An O atom (neighbours Ga at 1.91 Å (which has 5 O), Ga at 2.00 Å (5 O), In at 2.10 Å (5 O)) in amorphous indium-gallium oxide (1:2 In:Ga) (pristine, quenched model 3, 1 eV broadening, energies calibrated against the measured ZnO peak) was studied in LAK with a full core hole on r2SCAN geometries (remark: such values missed their lab check; a learned potential made the glass), where its energy of the 5th of 5 peaks in the oxygen K-edge X-ray absorption spectrum equals 545.4 eV.
Within rev-vdW-DF2, an ordered monolayer of the sulfonic acid C10H5F17O3S (R-SO3H → RSO3* + H*, R = 1H,1H,2H,2H-perfluorodecyl, H* on a surface anion) on unmodified AlN (10-10) surface (packing density 3.24 molecules/nm², 1 per supercell) (remark: this kind of calculation missed its lab check; such tilts were far too large) is found to have an off-normal tilt of the molecular chains of 37 deg.
Within RPBE on rescaled rev-vdW-DF2 geometries, F in-diffusion at Si-terminated ZrSi2(021) (axes c < a < b, weakest-bound atom of a 4.9 F atoms/nm² adlayer (3 per cell), others kept on the surface, from its most stable surface site to its most stable site within 2.58 Å below the surface) (remark: not checked against measurements; the saddle leads to a state with another adatom moved) is found to have an overall energy barrier without zero-point correction of 3.76 eV.
Within HSE, a Si vacancy defect near the (001) Si/Al2O3 interface (1.8 Å into the Si from interface 2, the lower (001) face of Si against Al2O3, at a site bonded to 4 Si) (remark: one site in one model; a nearby site is lower; a lower state of another sort isn't counted; the defect moves or rebonds away from this site; includes a wider rearrangement of the stack; the carrier is trapped on other atoms nearby; this method missed its lab check; includes rebonding) is found to have a 1D configuration coordinate offset ΔQ, charge states 0/-1 of 15.7 amu^½ Å.
A C atom (bonded to 1 B at 1.64 Å and 3 Si at 1.90 to 1.91 Å; bonded to the added B; 1.3 Å into the 4H-SiC from the interface at the Si face (0001) of 4H-SiC) at a Si dangling bond (backed by three C) with B in place of the Si (charge 0; 1.2 Å into the 4H-SiC from the interface at the Si face (0001) of 4H-SiC) in a stack of SiO2 on the polar faces of 4H-SiC was studied in r2SCAN ΔSCF on HSE06 geometries (remark: atoms' shifts narrowly missed their lab check; one small model of the interface), where its C 1s core-level shift (CLS) referenced to the average binding energy inside the 4H-SiC with the defect absent equals 0.18 eV.
W on Hf's site in HfO2 in Pca21 (charge -3, spin 1/2, about C1 symmetry, nucleus: Hf with 8 O at 2.03 to 2.86 Å, 3.7 Å from the atom with the most spin) was studied in HSE (remark: hardly checked against measurements for such a metal; the electron may be partly the host's own; the isotropic part lacks core polarization), where its smallest-magnitude principal value of the ¹⁷⁷Hf hyperfine tensor equals 15.9 MHz, its ¹⁷⁷Hf principal hyperfine coupling constant (middle by magnitude) equals 16.2 MHz and its largest-magnitude principal value of the ¹⁷⁷Hf hyperfine tensor equals 18.2 MHz.
Within PBEsol on HSE06 geometries, an N dangling bond (backed by three Ga) (charge -1; 1.1 Å into the GaN from the interface at the N face (000-1) of GaN; nearest its centre are N at 0.0 Å, Ga at 1.8 Å and Ga at 1.9 Å) in a stack of HfO2-on-GaN heterostructure with (0001) substrate orientation (remark: atoms' shifts narrowly missed their lab check; one small model of the interface) is found to have a defect-induced initial-state ΔE_B(O 1s) for one atom at a distance of 3.6 Å from the defect center of -0.15 eV.
the elementary step CH3OH* ⟶ CH2OH* + H* on a Ru(0001) surface precovered with 2,4-dimethylpentadienyl (C7H11) at 1.3 nm⁻² (1.59 nm² cell, dmpd: 2,4-dimethylpentadienyl) was studied in harmonic transition-state theory on rev-vdW-DF2 (remark: this method missed its lab check on clean surfaces' barriers), where its log10 of the forward rate constant in s⁻¹ at 200 °C equals 6.5, its log10 of the forward rate constant in s⁻¹ at 300 °C equals 7.5, its log10 of the forward rate constant in s⁻¹ at 400 °C equals 8.2 and its log10 of the site-normalized backward rate constant in s⁻¹ at unit coverages, 300 °C equals 5.3.
An N atom (bonded to 2 H and N) of intact adsorbed N2H4 on clean GaAs(110) slab (adsorbate coverage of 0.74 per nm²) was studied in HSE06 ΔSCF on r2SCAN+rVV10 geometries (remark: not checked against measurements), where its chemical shift ΔE_b of the nitrogen 1s binding energy relative to nitrogen bonded to 2 hydrogen atoms and to nitrogen in N2H4 vapour equals -0.51 eV.
An In atom (bonded to 6 O; 2.74 Å from the defect) at interstitial H (charge +1; as a hydroxyl; nearest metals In at 2.7 Å, In at 2.7 Å, In at 2.7 Å, In at 3.2 Å and In at 3.2 Å) in amorphous multicomponent oxide with In, Ga and Zn cations in a mole ratio of 10:1:1 was studied in LAK on r2SCAN geometries (remark: such values missed their lab check, which had only other elements; a learned potential made the glass; the structure isn't a minimum in HSE06), where its ¹¹⁵In NQCC (C_Q) equals 305 MHz.
Within LAK with a full core hole on r2SCAN geometries, an O atom (neighbours Ga at 1.92 Å (which has 4 O), Ga at 1.99 Å (4 O), In at 2.10 Å (5 O), Zn at 2.32 Å (4 O); 3.8 Å from the defect) at an O vacancy (charge +2; the missing O was bonded to 2 Ga and 1 Zn; nearest metals Zn at 1.9 Å, Ga at 2.2 Å, Zn at 2.5 Å, Zn at 2.6 Å and Ga at 2.9 Å) in amorphous In-Ga-Zn oxide (In:Ga:Zn = 1:1:2) (remark: such values missed their lab check; a learned potential made the glass; includes a lasting rearrangement of the glass) is found to have an O K-edge onset energy relative to that of the same atom in the defect-free cell of 0.44 eV and a shift of the intensity-weighted mean energy of the O K-edge absorption vs. the same atom with the defect absent of -0.66 eV.
Within r²SCAN, Sc,Cl-codoped polar orthorhombic ZrO2 (Pca2₁) with Sc on 6.25% of cation sites and Cl on 3.12% of anion sites (σ = 0, single SQS configuration, Zr30Sc2O62Cl2) (remark: not checked against measurements) is found to have an a of 5.313 angstrom, a lattice parameter b of 5.097 angstrom and a c of 5.123 angstrom.